Simulation summary

Crystal & Symmetry & Functional & Remark & E_form [eV/atom] \\
\hline
trigonal MgTiF6 (magnesium fluorotitanate) & P-31c, no. 163 & PBEsol & - & -3.48 \\
Pb2ZnSSe2 & Cmc21 & r2SCAN & - & -0.68 \\
tetragonal CrPt4NiP & P4/mmm, no. 123 & AM05 & doubtful: it includes the strain energy of another functional's geometry & -0.31 \\
orthorhombic Au2GeTe3 & Imm2, no. 44 & PET-OMat-S (machine-learned potential) & - & -0.07 \\